Simulation summary

BeF₂ (I4₁/a) by r²SCAN0 => net spin moment 0.00 Bohr magnetons per atom
Sr3RhO5 (C2/c) by r2SCAN meta-GGA (remark: the magnetic order is undecided) => net spin moment 0.11 Bohr magnetons per atom
Al₇Cu₆NiTe₁₄ (P4̄m2) by r2SCAN meta-GGA (remark: the magnetic order is undecided) => net spin moment 0.04 Bohr magnetons per atom
Fe₃Li₂N₃ (Cm) by r2SCAN meta-GGA => net spin moment 0.00 Bohr magnetons per atom
In₂SbTe₂ (Cm) by r²SCAN+rVV10 => net spin moment 0.00 Bohr magnetons per atom
Cs₅CuGe₂S₈ (Immm) by r2SCAN meta-GGA => net spin moment 0.00 Bohr magnetons per atom
Ti5Mn3C (P4/mmm) by r2SCAN meta-GGA (remark: the magnetic order is undecided) => net spin moment 0.18 Bohr magnetons per atom
In₃LaO₆ (P2₁/m) by r2SCAN meta-GGA => net spin moment 0.00 Bohr magnetons per atom
Th₄FeCoC₄H₂ (Pmmm) by r2SCAN meta-GGA => net spin moment 0.00 Bohr magnetons per atom
Ta₃V (C2/m) by r2SCAN meta-GGA => net spin moment 0.00 Bohr magnetons per atom
Na4MgTi4Te9 (P3m1) by r2SCAN meta-GGA => net spin moment 0.00 Bohr magnetons per atom
RuSb2O6 (P42/mnm) by r2SCAN meta-GGA (remark: the magnetic order is undecided) => net spin moment 0.02 Bohr magnetons per atom
InMg₂O₆Ru (R3) by r2SCAN meta-GGA => net spin moment 0.00 Bohr magnetons per atom
Ga₂Mn₅O₈ (I4̄2m) by r²SCAN+U => net spin moment 0.00 Bohr magnetons per atom
F₇IrTe (Cmmm) by r²SCAN+rVV10 => net spin moment 0.00 Bohr magnetons per atom
Gd2Nb2O7 (Fd-3m) by r2SCAN meta-GGA (remark: the magnetic order is undecided) => net spin moment 0.00 Bohr magnetons per atom